DFT results

Task: estimate the r2SCAN result for Mg substituting for Ti at the (131) twin boundary in C54 TiSi2 (substituting for Ti 2.6 Å from the boundary plane, one solute atom per 0.73 nm², with a the shortest axis and c the longest) (remark: not checked against measurements).
Answer: segregation energy from substitutional solution in the TiSi2 bulk (negative when the solute is bound) -0.04 eV